Computed values

compound & symmetry & method & result \\
\hline
RaZnTe2 & I-4m2 & r2SCAN & theoretical band gap E$_g$ 1.42 eV \\
LuCmO$_3$ & #62 & r2SCAN & ΔE$_f$ -3.66 eV atom⁻¹ \\